When an O atom (neighbours Ga at 1.83 Å (which has 4 O), In at 2.15 Å (5 O), In at 2.18 Å (5 O)) in low-density a-InGaZnO$_4$ model with ρ = 5.24 g·cm⁻³ (pristine structure from quench run 5, 1 eV line broadening, absolute energy scale set by the measured peak of ZnO) is calculated with r²SCAN with half a core hole (remark: not checked against measurements; a learned potential made the glass), the O K-edge σ$_{abs}$ at peak 1 of 3 is 1.16 Mb, the O K-edge XAS intensity at the top of peak 2 of 3 (as a cross section) is 1.00 Mb and the σ$_{peak}$ (O K-edge XAS, peak 3 of 3) is 0.79 Mb.
We ran HSE06 on r²SCAN+rVV10 geometries on orthorhombic antipolar ZrO$_2$ (space group No. 61, Pbca) containing neodymium on 6.25% of its cation sites and charge-balancing oxygen vacancies on 1.56% of its O sites (in-plane lattice fixed to the polar phase's (001) plane at +2% biaxial strain, most stable orientation of this phase, one Zr$_{30}$Nd$_2$O$_{63}$ special quasirandom structure) (remark: not checked against measurements; 4f levels left out) and found that its calculated band gap (counting any defect levels) is 5.01 eV.
When AlH$_2$(acac)* → AlH(acac)* + H* on the Co(0001) surface (acac: acetylacetonate) is calculated with rev-vdW-DF2 (remark: this method puts whole depositions too far uphill), the ΔE$_{rxn}$ (species adsorbed separately) is -0.89 eV.
When an interstitial Au atom (Au$_{\mathrm{i}}$) in ferroelectric lithium metaniobate [R3c] is calculated with HSE06 (remark: a lower state may be missing; spin-orbit coupling matters here, and is left out; less sure for a partly filled d or f shell; an unsure finite-size correction; the host's gap is unsure; the guest may have taken a host atom's site; this method missed its lab check), the (+5/+3) thermodynamic transition level above the valence band edge is 1.78 eV and the (+5/+3) thermodynamic transition level below the conduction band edge is 3.35 eV.